Calculated properties

compound  space group  theory  result  measured
Ag₃Zn₃In(107)  I4mm  r²SCAN  specific surface energy 0.77 J/m2  -
Sm3MgAlS7  P63  HSE  crystallographic density D_x 4.66 g/cm3; E_hull (compound itself excluded from the hull) 4 meV per atom  -
V₅Ge₃  I4/mcm  GGA-PBEsol  crystallographic density D_x 7.33 g/cm3; E_hull (compound itself excluded from the hull) -26 meV per atom; D(E_F) 0.59 per eV per atom  -
Ca₃Al₂Ge₃O₁₂ garnet  -  HSE  theoretical energy gap 5.68 eV  optical gap = 6.0 eV (garnet, approximate, absorption edge near 210 nm, diffuse reflectance)
CdNiPd₂O₆  Cmmm  r2SCAN+U  elastic shear modulus 74 GPa; modulus of elasticity 199 GPa  -
molybdenum(VI) oxide-II  P2₁/m  rev-vdW-DF2  formation energy from the elements -2.02 eV atom⁻¹  MoO3 (molybdite, Pnma): formation enthalpy = -745.2 kJ/mol (298 K)
RbTi₂V₃O₁₂  R3̄c  r2SCAN+U  formation energy from the elements -2.70 eV atom⁻¹  -
CsRbHf₆O₁₃  Cm  r²SCAN  crystallographic density D_x 7.52 g/cm3; E_hull (compound itself excluded from the hull) 9 meV per atom; cohesive energy E_c 7.13 eV atom⁻¹  -